Simulation summary

Q: What does r²SCAN+rVV10 give for triclinic C11H8N4O7 (space group P-1, triclinic)?
A: The minimum H–N interatomic distance is 1.04 angstrom, the minimum C–H interatomic distance is 1.08 angstrom, the minimum O–N interatomic distance is 1.23 angstrom, the minimum C–O interatomic distance is 1.24 angstrom and the dNN(C–C) is 1.37 angstrom.

Task: estimate the r2SCAN meta-GGA result for hexagonal Ba4 Ge5 Zn3 (space group P-6m2, hexagonal).
Answer: dNN(Ge–Ge) 2.56 angstrom, minimum Zn–Ge interatomic distance 2.56 angstrom, minimum Ba–Ge interatomic distance 3.52 angstrom and minimum Ba–Zn interatomic distance 3.52 angstrom

Q: What does r2SCAN meta-GGA give for trigonal Ba1 Ca1 Pd2 Zn2 (space group P-3m1, trigonal)?
A: The minimum Pd–Zn interatomic distance is 2.56 angstrom, the minimum Ca–Zn interatomic distance is 3.09 angstrom and the minimum Ba–Pd interatomic distance is 3.51 angstrom.

Task: estimate the r2SCAN meta-GGA result for tetragonal Cr1 Ga2 Rh4 Sc1 (space group P4/mmm, tetragonal).
Answer: minimum Cr–Rh interatomic distance 2.61 angstrom, minimum Rh–Ga interatomic distance 2.61 angstrom and minimum Sc–Rh interatomic distance 2.68 angstrom

Task: estimate the r²SCAN+U+rVV10 result for V3SI7 (space group Cm).
Answer: minimum V–S interatomic distance 2.36 angstrom and minimum V–I interatomic distance 2.75 angstrom

Task: estimate the r2SCAN meta-GGA result for Sr2Pd6GaSi (space group C2/m).
Answer: minimum Pd–Si interatomic distance 2.36 angstrom, minimum Pd–Ga interatomic distance 2.51 angstrom and minimum Sr–Pd interatomic distance 3.13 angstrom

Task: estimate the r2SCAN meta-GGA result for tetragonal Ge2 Nb1 O8 Y1 (space group I-4m2, tetragonal).
Answer: minimum Ge–O interatomic distance 1.74 angstrom, minimum Nb–O interatomic distance 2.09 angstrom and minimum Y–O interatomic distance 2.22 angstrom

Q: What does r2SCAN meta-GGA give for tetragonal Cu4 Sc1 Zn8 (space group I4/mmm, tetragonal)?
A: The dNN(Cu–Cu) is 2.45 angstrom, the minimum Cu–Zn interatomic distance is 2.48 angstrom and the minimum Sc–Zn interatomic distance is 2.96 angstrom.

Task: estimate the r2SCAN meta-GGA result for orthorhombic Co1 Rh1 Ru1 Ta1 (space group Pmmm, orthorhombic).
Answer: minimum Co–Ru interatomic distance 2.66 angstrom and minimum Ta–Rh interatomic distance 2.66 angstrom

Task: estimate the r2SCAN meta-GGA result for tetragonal Ag1 Ba4 In1 (space group P4/mmm, tetragonal).
Answer: minimum Ba–Ag interatomic distance 3.55 angstrom and minimum Ba–In interatomic distance 3.63 angstrom

Task: estimate the r2SCAN meta-GGA result for monoclinic Pt3 Rh1 W1 (space group C2/c, monoclinic).
Answer: minimum W–Rh interatomic distance 2.70 angstrom and dNN(Pt–Pt) 2.72 angstrom

Q: What does r2SCAN meta-GGA give for orthorhombic N1 Sn2 Ti4 (space group Pbam, orthorhombic)?
A: The minimum Ti–N interatomic distance is 2.05 angstrom and the minimum Ti–Sn interatomic distance is 2.78 angstrom.

Q: What does r2SCAN meta-GGA give for tetragonal Ag1 Al2 Ga1 (space group P4/mmm, tetragonal)?
A: The minimum Ag–Al interatomic distance is 2.83 angstrom and the dNN(Ga–Ga) is 2.88 angstrom.

Task: estimate the r²SCAN+rVV10 result for triclinic C13H13ClN4O6 (space group P-1, triclinic).
Answer: minimum H–O interatomic distance 0.99 angstrom, minimum H–N interatomic distance 1.04 angstrom, minimum C–H interatomic distance 1.08 angstrom, minimum C–N interatomic distance 1.27 angstrom, dNN(C–C) 1.38 angstrom and minimum C–O interatomic distance 1.38 angstrom

Q: What does r2SCAN meta-GGA give for D023 HfAl3?
A: The dNN(Al–Al) is 2.81 angstrom and the minimum Hf–Al interatomic distance is 2.81 angstrom.

Q: What does r2SCAN meta-GGA give for monoclinic C2 Cr1 Nb4 S4 (space group P2/m, monoclinic)?
A: The minimum Nb–C interatomic distance is 2.20 angstrom and the minimum Cr–S interatomic distance is 2.41 angstrom.

Q: What does r2SCAN meta-GGA give for hexagonal Bi3 Cu1 Ti5 (space group P63/mcm, hexagonal)?
A: The minimum Ti–Cu interatomic distance is 2.59 angstrom, the dNN(Ti–Ti) is 2.79 angstrom and the minimum Ti–Bi interatomic distance is 2.83 angstrom.

Task: estimate the r2SCAN meta-GGA result for monoclinic Cs1 F1 O3 U1 (space group P21/m, monoclinic).
Answer: minimum U–O interatomic distance 1.83 angstrom, minimum U–F interatomic distance 2.50 angstrom and minimum Cs–O interatomic distance 3.03 angstrom

Q: What does r2SCAN meta-GGA give for orthorhombic Au1 Ga4 Ir1 Sc2 (space group Amm2, orthorhombic)?
A: The minimum Ir–Ga interatomic distance is 2.54 angstrom, the dNN(Ga–Ga) is 2.58 angstrom, the minimum Au–Ga interatomic distance is 2.60 angstrom, the minimum Sc–Ir interatomic distance is 2.80 angstrom and the minimum Sc–Au interatomic distance is 2.83 angstrom.

Q: What does r2SCAN meta-GGA give for Ti5In3 (space group Cmmm)?
A: The minimum Ti–In interatomic distance is 2.90 angstrom and the dNN(Ti–Ti) is 2.92 angstrom.

Q: What does r2SCAN meta-GGA give for Sc4Co3Ag (space group P4/mmm)?
A: The minimum Sc–Co interatomic distance is 2.68 angstrom and the minimum Sc–Ag interatomic distance is 3.00 angstrom.

Q: What does r2SCAN meta-GGA give for MoAl6 (space group Cmcm)?
A: The dNN(Al–Al) is 2.52 angstrom and the minimum Mo–Al interatomic distance is 2.56 angstrom.

Task: estimate the r2SCAN meta-GGA result for rhombohedral C2 Ca3 Ni6 Pt1 (space group R-3m, rhombohedral).
Answer: minimum Ni–C interatomic distance 1.92 angstrom, minimum Ni–Pt interatomic distance 2.69 angstrom, minimum Ca–Ni interatomic distance 2.86 angstrom and minimum Ca–Pt interatomic distance 3.00 angstrom

Q: What does r²SCAN+U+rVV10 give for cubic Ba1 Br6 Cs2 Mn1 (space group Fm-3m, cubic)?
A: The minimum Mn–Br interatomic distance is 2.67 angstrom, the minimum Ba–Br interatomic distance is 3.09 angstrom and the minimum Cs–Br interatomic distance is 4.08 angstrom.